First-principles data

Er2Fe2Tl in Cmmm, #65 by DFT (r2SCAN) (remark: 4f moments left out) => magnetic moment per atom 0.79 μB/atom
ScB6S4 in R-3, #148 by DFT (r2SCAN) => magnetic moment per atom 0.00 μB/atom
B2CN2 in R3m, #160 by DFT (r2SCAN) => magnetic moment per atom 0.00 μB/atom
AcPt2Si2 in I4/mmm, #139 by DFT (r2SCAN) => magnetic moment per atom 0.00 μB/atom
dihafnium silicide (Hf2Si) in I4/mcm, #140 by DFT (r2SCAN) => magnetic moment per atom 0.00 μB/atom
Mo3Sb7 in Im-3m by DFT (r2SCAN) => magnetic moment per atom 0.00 μB/atom
SmPd2Au3 in R3m, #160 by DFT (LDA) (remark: 4f moments left out) => magnetic moment per atom 0.00 μB/atom
MgCuSn in F-43m, #216 by DFT (r2SCAN) => magnetic moment per atom 0.00 μB/atom
MgRh6P4 in P-6m2, #187 by DFT (r2SCAN) => magnetic moment per atom 0.00 μB/atom
rock-salt ZrC in Fm-3m by DFT (r2SCAN) => magnetic moment per atom 0.00 μB/atom
La3InB in Pm-3m, #221 by DFT-PBE => magnetic moment per atom 0.00 μB/atom
MgCo2P2 in I4/mmm, #139 by DFT (r2SCAN) (remark: the magnetic order is undecided) => magnetic moment per atom 0.00 μB/atom